When an O atom (bonded to 1 In, 1 Ga and 2 Zn; 3.46 Å from the defect) at an O vacancy (charge 0; the missing O was bonded to 1 Ga and 3 Zn; nearest metals Zn at 1.7 Å, Zn at 1.8 Å, Ga at 1.8 Å, Zn at 2.6 Å and In at 3.4 Å) in amorphous InGaZnO4 is calculated with LAK on r²SCAN geometries (remark: such values missed their lab check; a learned potential made the glass), the ¹⁷O QCC (C_Q) is 1.80 MHz.
We ran PBEsol on the band of the O-H stretch of weakly hydrogen-bonded OH bonded to Hf and Si (one mode per cell) at the reacting site after the step Hf-O-H* + HfCl4 → Hf-O-HfCl3* + HCl (earlier: HfCl4 binds at O-H and loses Cl as HCl, then H2O replaces the grafted group's Cl with OH, releasing HCl (three times)) on α-cristobalite SiO2(101) with a single-silanol density of 4.9 nm⁻² (cell area 1.6 nm²) (remark: such values missed their lab check in r2SCAN+rVV10; the product may have lower forms) and found that its harmonic frequency is 3433 cm⁻¹.